Computed values

Within PBEsol, Cu5Co7 (space group P3m1) (on the lattice of Ru5Co7) is found to have a density of states within about 0.4 eV of the Fermi level of 0.922 states/eV per atom, a spin polarisation near the Fermi level of -62.24 % and a largest spin moment on one atom of 1.804 μB.
Within r2SCAN, Pb6SiO8 (space group No. 216) is found to have a formation energy of -1.64 eV/atom.
Cd3Hg2S4Te (space group No. 44) was studied in PBEsol, where its formation energy equals -0.39 eV/atom.
Ag5Sn (space group R32) was studied in SCAN (remark: doubtful: it includes the strain energy of another functional's geometry), where its formation energy equals 0.01 eV/atom.